{"compound": "MgZnO2", "space_group": "P4/mmm", "method": "MACE-MPA-0+D3(BJ) (machine-learned potential)", "mixing energy relative to ZnO and MgO in the Fm-3m structure [meV per atom]": -6.519}